interstitial hydrogen in amorphous indium gallium zinc oxide (In:Ga:Zn = 3:1:2), averaged over the O sites of 1 In + 2 Zn type by r2SCAN (remark: a learned potential made the glass; not checked against measurements) => ΔE_site relative to the average oxygen site (charge +1) -0.18 eV
interstitial H in amorphous InGaZnO4, mean over O sites bonded to 3 In + 1 Zn by r2SCAN (remark: a learned potential made the glass; not checked against measurements) => ΔE_site relative to the average oxygen site (charge +1) 0.16 eV
interstitial hydrogen in amorphous gallium zinc oxide (Ga:Zn = 1:1), average over O sites having 4 Zn–O bonds by r2SCAN (remark: a learned potential made the glass; not checked against measurements) => ΔE_site relative to the average oxygen site (charge +1) -0.16 eV
O-site vacancy in amorphous quaternary In–Ga–Zn–O, In:Ga:Zn = 2:1:3, averaged over the O sites of 2 Ga + 1 Zn type by r2SCAN (remark: a learned potential made the glass; not checked against measurements) => ΔE_site relative to the average oxygen site (charge +2) 0.05 eV
interstitial hydrogen in amorphous gallium zinc oxide (Ga:Zn = 5:1), averaged over the O sites of 2 Ga + 2 Zn type by r2SCAN (remark: a learned potential made the glass; not checked against measurements) => ΔE_site relative to the average oxygen site (charge +1) 0.02 eV
O-site vacancy in amorphous quaternary In–Ga–Zn–O, In:Ga:Zn = 4:2:3, averaged over the O sites of 2 In + 2 Ga type by r2SCAN (remark: a learned potential made the glass; not checked against measurements) => ΔE_site relative to the average oxygen site (charge +2) -0.45 eV
interstitial H in amorphous In-Ga-Zn oxide (In:Ga:Zn = 1:3:6), mean over O sites bonded to 2 In + 1 Ga + 1 Zn by r2SCAN (remark: a learned potential made the glass; not checked against measurements) => ΔE_site relative to the average oxygen site (charge +1) 0.04 eV
oxygen vacancy in amorphous In–Ga–O (In:Ga = 1:5), average over O sites having 2 Ga–O bonds by r2SCAN (remark: a learned potential made the glass; not checked against measurements) => ΔE_site relative to the average oxygen site (charge +2) -0.37 eV
O-site vacancy in amorphous quaternary In–Ga–Zn–O, In:Ga:Zn = 1:4:1, averaged over the O sites of 1 In + 3 Ga type by r2SCAN (remark: a learned potential made the glass; not checked against measurements) => ΔE_site relative to the average oxygen site (charge +2) -0.23 eV
an O vacancy in amorphous In-Ga-Zn oxide (In:Ga:Zn = 2:1:2), mean over O sites bonded to 1 In + 2 Ga by r2SCAN (remark: a learned potential made the glass; not checked against measurements) => ΔE_site relative to the average oxygen site (charge +2) 0.05 eV
an O vacancy in amorphous Ga-Zn oxide (Ga:Zn = 1:2), mean over O sites bonded to 2 Ga + 2 Zn by r2SCAN (remark: a learned potential made the glass; not checked against measurements) => ΔE_site relative to the average oxygen site (charge +2) -0.08 eV
interstitial hydrogen in amorphous indium zinc oxide (In:Zn = 1:3), averaged over the O sites of 1 In + 2 Zn type by r2SCAN (remark: a learned potential made the glass; not checked against measurements) => ΔE_site relative to the average oxygen site (charge +1) -0.37 eV
oxygen vacancy in amorphous In–Ga–O (In:Ga = 1:2), averaged over the O sites of 2 In + 1 Ga type by r2SCAN (remark: a learned potential made the glass; not checked against measurements) => ΔE_site relative to the average oxygen site (charge +2) 0.05 eV
interstitial hydrogen in amorphous indium gallium oxide (In:Ga = 3:1), averaged over the O sites of 2 In + 1 Ga type by r2SCAN (remark: a learned potential made the glass; not checked against measurements) => ΔE_site relative to the average oxygen site (charge +1) -0.16 eV
interstitial hydrogen in amorphous indium gallium zinc oxide (In:Ga:Zn = 2:1:1), averaged over the O sites of 3 In + 1 Ga type by r2SCAN (remark: a learned potential made the glass; not checked against measurements) => ΔE_site relative to the average oxygen site (charge +1) 0.18 eV
interstitial H in amorphous In-Ga-Zn oxide (In:Ga:Zn = 1:1:4), mean over O sites bonded to 1 In + 3 Zn by r2SCAN (remark: a learned potential made the glass; not checked against measurements) => ΔE_site relative to the average oxygen site (charge +1) -0.08 eV
interstitial hydrogen in amorphous indium gallium zinc oxide (In:Ga:Zn = 1:2:1), averaged over the O sites of 2 In + 2 Ga type by r2SCAN (remark: a learned potential made the glass; not checked against measurements) => ΔE_site relative to the average oxygen site (charge +1) 0.24 eV
interstitial H in amorphous In-Ga-Zn oxide (In:Ga:Zn = 2:2:1), mean over O sites bonded to 2 In + 2 Ga by r2SCAN (remark: a learned potential made the glass; not checked against measurements) => ΔE_site relative to the average oxygen site (charge +1) 0.23 eV
interstitial hydrogen in amorphous indium gallium zinc oxide (In:Ga:Zn = 4:1:1), averaged over the O sites of 1 In + 2 Ga type by r2SCAN (remark: a learned potential made the glass; not checked against measurements) => ΔE_site relative to the average oxygen site (charge +1) 0.10 eV
O-site vacancy in amorphous quaternary In–Ga–Zn–O, In:Ga:Zn = 3:2:1, average over O sites having 3 In–O bonds by r2SCAN (remark: a learned potential made the glass; not checked against measurements) => ΔE_site relative to the average oxygen site (charge +2) -0.03 eV
an O vacancy in amorphous In-Ga oxide (In:Ga = 2:1), mean over O sites bonded to 1 In + 3 Ga by r2SCAN (remark: a learned potential made the glass; not checked against measurements) => ΔE_site relative to the average oxygen site (charge +2) 0.22 eV
O-site vacancy in amorphous quaternary In–Ga–Zn–O, In:Ga:Zn = 5:1:3, mean over O sites with In1Ga1Zn2 coordination by r2SCAN (remark: a learned potential made the glass; not checked against measurements) => ΔE_site relative to the average oxygen site (charge +2) 0.07 eV
an O vacancy in amorphous In-Ga-Zn oxide (In:Ga:Zn = 2:3:1), mean over O sites bonded to 1 In + 3 Ga by r2SCAN (remark: a learned potential made the glass; not checked against measurements) => ΔE_site relative to the average oxygen site (charge +2) 0.08 eV
interstitial H in amorphous In-Ga-Zn oxide (In:Ga:Zn = 1:1:2), mean over O sites bonded to 1 In + 2 Ga by r2SCAN (remark: a learned potential made the glass; not checked against measurements) => ΔE_site relative to the average oxygen site (charge +1) 0.16 eV